First-principles data

We ran SevenNet-0 (machine-learned potential) on MoNbW (C2/m) (at 8 GPa) and found that its volume is 16.2 Å3/atom.
We ran vdW-DF-cx on ZrMo2O8 (C2/m) (+1.6% uniaxial strain along [001]) and found that its mh* (harmonic average over directions) is 2.268 m_e.
We ran DFT (PBEsol) on Al3Au2GaTi2 (Fmmm) and found that its heat of formation is -0.53 eV/atom.
When Ni8P2Sb (C2/m) is calculated with HSE06 hybrid DFT, the heat of formation is -0.40 eV/atom.
We ran optB88-vdW on Ge3Ir4Ti (I4/mmm) and found that its density of states N(E) averaged over approximately EF ± 0.2 eV is 0.859 states/eV per atom.
When Hf4MgN2Se (P-6m2) is calculated with DFT (PBEsol), the density of states N(E) averaged over approximately EF ± 0.2 eV is 0.414 states/eV per atom.
We ran GLLB-SC on α-tin monoselenide (Pnma) (+1.12% shear strain between [010] and [001]) and found that its effective mass of electrons is 0.22 m_e.
We ran DFT (PBEsol) on Be2Mg3SSe4 (I-4m2) and found that its density ρ is 3.405 g/cm^3, its mean nearest-neighbor separation is 2.381 Å, its lattice parameter along the a axis is 3.858 Å, its unit-cell parameter c is 28.76 Å and its average distance from the Mg site to its 4 nearest neighbors is 2.530 Å.